DFT results

With GGA-PBEsol, we obtain for In2GeSiO7 (space group Cm) a distance from silicon to the closest atom in its first coordination shell of 1.613 angstrom and a largest Si–ligand distance in the first coordination shell of 1.657 angstrom. With GGA-PBE, we obtain for Ni<sub>4</sub>GeSi<sub>3</sub> (space group Pm) a distance from silicon to the closest atom in its first coordination shell of 2.281 angstrom and a largest Si–ligand distance in the first coordination shell of 2.753 angstrom. Calculations on Co<sub>2</sub>GeSi (space group P2<sub>1</sub>) with GGA-PBEsol yield a distance from silicon to the closest atom in its first coordination shell of 2.304 angstrom and a largest Si–ligand distance in the first coordination shell of 2.805 angstrom. With GGA-PBE, we obtain for ZnSiO3 (space group C2/m) a distance from silicon to the closest atom in its first coordination shell of 1.665 angstrom and a largest Si–ligand distance in the first coordination shell of 1.970 angstrom. With DFT-LDA, we obtain for GeSiN2O (space group Cm) a distance from silicon to the closest atom in its first coordination shell of 1.625 angstrom and a largest Si–ligand distance in the first coordination shell of 1.731 angstrom. Calculations on Si<sub>3</sub>Ge<sub>3</sub>N<sub>8</sub> (space group Cc) with GGA-PBEsol yield a distance from silicon to the closest atom in its first coordination shell of 1.713 angstrom and a largest Si–ligand distance in the first coordination shell of 1.765 angstrom. Calculations on Si<sub>11</sub>C (space group Cm) with r²SCAN yield a distance from silicon to the closest atom in its first coordination shell of 1.977 angstrom and a largest Si–ligand distance in the first coordination shell of 2.443 angstrom. Calculations on PtPdNi<sub>2</sub>Si<sub>4</sub> (space group Pm) with GGA-PBE yield a distance from silicon to the closest atom in its first coordination shell of 2.287 angstrom and a largest Si–ligand distance in the first coordination shell of 2.632 angstrom.